Pb₃Se₂Te (P3̄m1), (112̄0) face, film 4.4 angstroms in thickness; r²SCAN; theoretical E_g: 1.8 eV
Nb₂CrRu (P4/mmm); LDA (VWN); theoretical E_g: 0.0 eV
Fe2Ir (C2/m), (110) surface, 10.5 Å film; HSE06; theoretical E_g: 0.0 eV
CaPtPdGa5 (Imm2), (100) surface, 9.8 Å film; OFR2; theoretical E_g: 0.0 eV
Rb₅Cl₄I (I4/mmm), (100) face, film 9.6 angstroms in thickness; HSE06; theoretical E_g: 4.1 eV
MgMnZn₆ (Amm2); PBEsol+DMFT; theoretical E_g: 0.0 eV
K₂MgZrS₄ (P2/m); QSGW; theoretical E_g: 2.9 eV
CrRh3 (P-6m2), (11-20) surface, 5.3 Å film; HSE06; theoretical E_g: 0.0 eV
LiHf₂N₃ (C2/m); evGW0@r²SCAN; theoretical E_g: 2.9 eV
Mg4In4Sn (I4/mmm), (001) surface, 6.6 Å film; PBEsol; theoretical E_g: 0.0 eV
Pb₂Sn₂S₃Se (P4mm), (110) face, film 14.7 angstroms in thickness; LDA; theoretical E_g: 0.6 eV
PtAu2 (P-3m1), (11-20) surface, 5.7 Å film; HSE06; theoretical E_g: 0.0 eV
Ti2W10Al3Cu (Fmm2); HSE06; theoretical E_g: 0.0 eV
MnRh₃Ga₂ (P3̄m1), (112̄0) face, film 6.3 angstroms in thickness; HSE06; theoretical E_g: 0.0 eV
aluminum selenide (P3m1), two-dimensional crystal, 3-layer slab; rVV10; theoretical E_g: 0.0 eV; vs measured: bulk Al2Se3 (wurtzite, P63mc): band gap 3.1 eV (298 K)
ScPd₄Au₃ (I4/mmm), (100) face, film 4.1 angstroms in thickness; r²SCAN; theoretical E_g: 0.0 eV
C14 ZrV₂, (101̄0) face, film 4.5 angstroms in thickness; HSE06; theoretical E_g: 0.0 eV; vs measured: bulk ZrV2 (Fd-3m): band gap 0 eV (a metal, no gap)
GaSnBi, (110) slab, ca. 12 Å thick, outermost gallium exchanged for indium; optPBE-vdW; theoretical E_g: 0.0 eV
CrRu3 (P-6m2); HSE06; theoretical E_g: 0.0 eV
Sc₂Mn₂CSi₂ (I4/mmm); HSE06; theoretical E_g: 0.0 eV
Ru₂BiO₆ (P3̄1m), (112̄0) face, film 7.8 angstroms in thickness; HSE06; theoretical E_g: 0.0 eV
Pt₃AuZn₄ (P4/mmm), (110) face, film 8.1 angstroms in thickness; r²SCAN+SOC; theoretical E_g: 0.0 eV
Nb3Mo13 (Pm-3m); OFR2; theoretical E_g: 0.0 eV
FeCu₂Al₄ (R3̄m), (0001) face, film 6.6 angstroms in thickness; PBEsol+SOC; theoretical E_g: 0.0 eV